{"compound": "hexagonal gallium mononitride", "system": "Mn(Ga)–F(i) complex, charge -1, spin 2, about Cs symmetry, nucleus: N with 1 Mn at 1.95 Å and 3 Ga at 1.95 to 1.96 Å, 1.95 Å from the atom with the most spin", "method": "HSE06", "¹⁴N principal hyperfine coupling constant (smallest in magnitude) [MHz]": -2.54, "intermediate-magnitude principal value of the ¹⁴N hyperfine tensor [MHz]": -2.70, "A(¹⁴N) principal value (largest in magnitude) [MHz]": -4.82, "core contribution to A_iso(¹⁴N) [MHz]": 0.41}
{"compound": "wurtzite aluminium nitride", "space_group": "P6_3mc, #186", "system": "Ge(Al)–H(i) complex, charge +1, spin 1/2, about Cs symmetry, nucleus: N with 4 Al at 1.89 to 1.93 Å and 1 H at 2.10 Å, 2.1 Å from the atom with the most spin", "method": "HSE06", "remark": "this charge is never the stable one", "¹⁴N principal hyperfine coupling constant (smallest in magnitude) [MHz]": 9.82, "intermediate-magnitude principal value of the ¹⁴N hyperfine tensor [MHz]": 9.84, "A(¹⁴N) principal value (largest in magnitude) [MHz]": 21.2, "core contribution to A_iso(¹⁴N) [MHz]": -3.38}
{"compound": "Si2N2O (disilicon dinitride oxide)", "space_group": "Cmc2_1, #36", "system": "B(Si)–F(O) complex, charge -1, spin 1/2, about C1 symmetry, nucleus: N with 3 Si at 1.69 to 1.79 Å, 1.79 Å from the atom with the most spin", "method": "HSE06", "remark": "this charge is never the stable one", "¹⁴N principal hyperfine coupling constant (smallest in magnitude) [MHz]": 8.86, "intermediate-magnitude principal value of the ¹⁴N hyperfine tensor [MHz]": 8.96, "A(¹⁴N) principal value (largest in magnitude) [MHz]": 12.7, "core contribution to A_iso(¹⁴N) [MHz]": -0.91}
{"compound": "α-aluminum(III) oxide", "system": "Mg(Al)–N(O) complex, charge -1, spin 1/2, about C1 symmetry, nucleus: N with 3 Al at 1.86 to 1.96 Å and 1 Mg at 2.18 Å, part of the defect and with the most spin", "method": "HSE06", "¹⁴N principal hyperfine coupling constant (smallest in magnitude) [MHz]": -19.6, "intermediate-magnitude principal value of the ¹⁴N hyperfine tensor [MHz]": -19.8, "A(¹⁴N) principal value (largest in magnitude) [MHz]": 97.2, "core contribution to A_iso(¹⁴N) [MHz]": -38.0}
{"compound": "BN", "space_group": "F-43m", "system": "Mg on B's site next to interstitial H, charge -1, spin 1/2, about C3v symmetry, nucleus: N with 3 B at 1.50 to 1.51 Å and 1 Mg at 1.85 Å, 2.0 Å from the atom with the most spin, mean of 3 alike", "method": "HSE06", "remark": "this charge is never the stable one", "¹⁴N principal hyperfine coupling constant (smallest in magnitude) [MHz]": 12.0, "intermediate-magnitude principal value of the ¹⁴N hyperfine tensor [MHz]": 12.1, "A(¹⁴N) principal value (largest in magnitude) [MHz]": 21.0, "core contribution to A_iso(¹⁴N) [MHz]": -2.42}
{"compound": "beta-trisilicon tetranitride", "space_group": "P6_3/m, #176", "system": "B(Si)–Ti(Si) complex, charge 0, spin 1/2, about Cs symmetry, nucleus: N with 1 B at 1.57 Å and 2 Si at 1.73 Å, 2.55 Å from the atom with the most spin, mean of 2 alike", "method": "HSE06", "¹⁴N principal hyperfine coupling constant (smallest in magnitude) [MHz]": 2.14, "intermediate-magnitude principal value of the ¹⁴N hyperfine tensor [MHz]": 2.20, "A(¹⁴N) principal value (largest in magnitude) [MHz]": 8.55, "core contribution to A_iso(¹⁴N) [MHz]": -1.92}
{"compound": "monoclinic gallium sesquioxide", "system": "Fe(Ga)–N(O) complex, charge +1, spin 5/2, on the Ga site with 6 O at a mean 2.00 Å and the O site with 3 Ga at a mean 1.87 Å, about Cs symmetry, nucleus: N with 1 O at 1.51 Å, 2 Ga at 1.96 Å and 1 Fe at 2.09 Å, part of the defect, 2.09 Å from the atom with the most spin", "method": "HSE06", "¹⁴N principal hyperfine coupling constant (smallest in magnitude) [MHz]": 7.12, "intermediate-magnitude principal value of the ¹⁴N hyperfine tensor [MHz]": 7.64, "A(¹⁴N) principal value (largest in magnitude) [MHz]": 11.4, "core contribution to A_iso(¹⁴N) [MHz]": -0.92}
{"compound": "A-type lanthanum sesquioxide", "system": "N(O)–N(O) complex, charge +1, spin 1/2, on the O site with 6 La at a mean 2.73 Å and the O site with 4 La at a mean 2.39 Å, about Cs symmetry, nucleus: N with 1 N at 1.36 Å and 6 La at 2.65 to 2.94 Å, part of the defect and with the most spin", "method": "HSE06", "remark": "this charge is never the stable one", "¹⁴N principal hyperfine coupling constant (smallest in magnitude) [MHz]": -6.68, "intermediate-magnitude principal value of the ¹⁴N hyperfine tensor [MHz]": -9.22, "A(¹⁴N) principal value (largest in magnitude) [MHz]": 58.8, "core contribution to A_iso(¹⁴N) [MHz]": -22.7}
{"compound": "zircon-type hafnium(IV) silicate", "system": "Al(Si)–N(O) complex, charge +1, spin 1/2, about C1 symmetry, nucleus: N with 1 O at 1.43 Å, 1 Al at 1.94 Å and 1 Hf at 2.15 Å, part of the defect and with the most spin", "method": "HSE06", "remark": "this charge is never the stable one", "¹⁴N principal hyperfine coupling constant (smallest in magnitude) [MHz]": -5.25, "intermediate-magnitude principal value of the ¹⁴N hyperfine tensor [MHz]": -6.97, "A(¹⁴N) principal value (largest in magnitude) [MHz]": 124, "core contribution to A_iso(¹⁴N) [MHz]": -43.3}